Calculated properties

Crystal, Space group, Case, Method, Remark, Result
CrCo4Ga3, "P4/mmm, no. 123", -, DFT-PBEsol, -, electronic density of states near the Fermi level (within about 0.2 eV) 0.666 states/eV per atom; spin polarisation near the Fermi level 61.42 %; largest atomic spin magnetic moment 1.490 μ_B; magneto-crystalline anisotropy energy per atom (positive values indicate an easy axis) 0.030 meV per atom; K_u 0.423 MJ/m³; orbital contribution to the magnetic moment of the most magnetic element 0.003 μ_B
Fe2PdB2, "P4/mbm, no. 127", -, DFT-r2SCAN, -, electronic density of states near the Fermi level (within about 0.2 eV) 0.539 states/eV per atom; spin polarisation near the Fermi level -40.42 %; largest atomic spin magnetic moment 2.579 μ_B
WTe2, "Cmce, no. 64", at the lattice parameters of MnTe2, rev-vdW-DF2, -, electronic density of states near the Fermi level (within about 0.2 eV) 0.368 states/eV per atom
D019 MoIr3, -, -, vdW-DF-cx, doubtful, electronic density of states near the Fermi level (within about 0.2 eV) 0.669 states/eV per atom
Rh2Al3, P-3m1, -, DFT (LDA), -, electronic density of states near the Fermi level (within about 0.2 eV) 0.572 states/eV per atom
monoclinic NiCo2Se4, C2/m, -, DFT-r2SCAN, -, electronic density of states near the Fermi level (within about 0.2 eV) 0.547 states/eV per atom
CaMnAsH, "P4/nmm, no. 129", -, PBEsol+SOC, -, electronic density of states near the Fermi level (within about 0.2 eV) 0.377 states/eV per atom; largest atomic spin magnetic moment 1.776 μ_B; largest orbital moment magnitude on any atom 0.029 μ_B
NbAuGa, P63/mmc, -, SCAN, -, electronic density of states near the Fermi level (within about 0.2 eV) 0.561 states/eV per atom
Ta2Co6B, "Fm-3m, no. 225", magnetic ordering: ferromagnetic, MS-B86bl, -, electronic density of states near the Fermi level (within about 0.2 eV) 0.441 states/eV per atom; spin polarisation near the Fermi level -77.84 %; largest atomic spin magnetic moment 0.224 μ_B
RbAgBr3, "I4/m, no. 87", +2% axial strain in the [100] direction, DFT-HSE06, -, electronic density of states near the Fermi level (within about 0.2 eV) 0.164 states/eV per atom
NbRu2Al, "P4/mmm, no. 123", -, DFT-r2SCAN, -, electronic density of states near the Fermi level (within about 0.2 eV) 0.291 states/eV per atom; mean Fermi speed 4.662 10⁵ m/s
ordered SnSe0.5Te0.5, -, "two-dimensional structure, at the lattice parameters of Ge2SeTe", rMS-RPBEl, -, electronic density of states near the Fermi level (within about 0.2 eV) 0.090 states/eV per atom